Simulation summary

RPBE//rev-vdW-DF2 gives the decomposition of surface-bound Ru(CH2CHCH2) to surface-bound Ru(CH2CCH2) and hydrogen adatom on Ru(0001) an energy barrier for the surface reaction from the adsorbed initial state of 1.20 eV. rev-vdW-DF2 gives the surface reaction SiCl(ads) → Cl(ads) + Si(ads) on Mo(321) (remark: this method missed its lab check; the saddle is mainly another motion than the bond's breaking) an energy barrier for the surface reaction from the adsorbed initial state of 0.01 eV. r2SCAN+rVV10//rev-vdW-DF2 gives the reaction Ir(MeCp)(chd)* → Ir(MeCp)* + chd* on Ir(211) (chd: 1,3-cyclohexadiene) (remark: the same calculation in rev-vdW-DF2 missed its lab check; DFT didn't follow the whole path; an earlier saddle may be higher) an energy barrier for the surface reaction from the adsorbed initial state of 0.49 eV and a TS energy vs. gas-phase reactant of -5.09 eV. rev-vdW-DF2 predicts that the reaction CH3N* → CH2N* + H* on Al-terminated γ-TiAl(110) (remark: this method missed its lab check) has an energy barrier for the surface reaction from the adsorbed initial state of 0.97 eV. r2SCAN+rVV10//rev-vdW-DF2 gives Pt(CH3)2(CO)2* ⟶ Pt(CH2)(CH3)(CO)2* + H* at the Si-terminated (011) facet of PtSi (lattice constants b < a < c) (remark: the same calculation in rev-vdW-DF2 missed its lab check; the barrier may be too low, as DFT didn't follow the whole path; it probably has a faster way to split) an energy barrier for the surface reaction from the adsorbed initial state of 0.60 eV and a TS energy vs. gas-phase reactant of -1.03 eV. optB88-vdW//rev-vdW-DF2 gives the decomposition of surface-bound CHOH to surface-bound HCO and hydrogen adatom on Rh(111) (remark: the same calculation in rev-vdW-DF2 missed its lab check) an energy barrier for the surface reaction from the adsorbed initial state of 0.51 eV. RPBE//rev-vdW-DF2 predicts that the dissociation of adsorbed CH2CHN into adsorbed CHCHN and H on the Al/Ni-terminated NiAl(110) surface has an energy barrier for the surface reaction from the adsorbed initial state of 0.85 eV. rev-vdW-DF2 gives CHNH2(a) → NH2(a) + CH(a), CoSi2(110), Co/Si termination (remark: this method missed its lab check) an energy barrier for the surface reaction from the adsorbed initial state of 1.22 eV. optB88-vdW//rev-vdW-DF2 gives loss of chlorine to the surface, cyclo[CH(SiCl3)CHCHCHCH]* → cyclo[CH(SiCl2)CHCHCHCH]* + Cl*, on Si-terminated C54-TiSi2(111) (remark: the same calculation in rev-vdW-DF2 missed its lab check) an energy barrier for the surface reaction from the adsorbed initial state of 1.02 eV and a TS energy vs. gas-phase reactant of 0.12 eV.